Simulation summary

Crystal  Symmetry  Case  Theory  Remark  Result
β-Si3N4  P63/m  Ta(Si)  DD-RSH-CAM  this charge state isn't settled  Ta–N nearest-neighbour bond length for charge +1 1.90 Å; Ta off-site displacement, q = +1 0.12 Å; Ta–N nearest-neighbour bond length for charge 0 1.94 Å; Ta off-site displacement, q = 0 0.23 Å; Ta–N nearest-neighbour bond length for charge -1 1.96 Å; Ta off-site displacement, q = -1 0.35 Å
InN  -  Ta(i)  r²SCAN  -  Ta–N nearest-neighbour bond length for charge +5 1.95 Å
GaN  -  Ta(i)  r²SCAN  -  Ta–N nearest-neighbour bond length for charge +5 1.87 Å; Ta–N nearest-neighbour bond length for charge +1 2.01 Å
GaAl7N8  Cm  Ta(Ga), an ordered alloy  HSE  -  Ta–N nearest-neighbour bond length for charge -1 1.94 Å; Ta off-site displacement, q = -1 0.30 Å
InAl7N8  Cm  Ta(i), an ordered alloy  DD-RSH-CAM  this charge state isn't settled  Ta–N nearest-neighbour bond length for charge -1 2.12 Å
ScAl7N8  Cm  Ta(Al), an ordered alloy, on the 2a site with 4 N neighbours at a mean 1.91 Å  r²SCAN  -  Ta–N nearest-neighbour bond length for charge +1 2.00 Å; Ta off-site displacement, q = +1 0.22 Å; Ta–N nearest-neighbour bond length for charge -2 1.95 Å; Ta off-site displacement, q = -2 0.37 Å
YAl3N4  Cm  interstitial Ta, an ordered alloy  r²SCAN  the guest may have taken a host atom's site; this charge state isn't settled  Ta–N nearest-neighbour bond length for charge +5 1.89 Å; Ta–N nearest-neighbour bond length for charge +4 1.93 Å; Ta–N nearest-neighbour bond length for charge +3 1.94 Å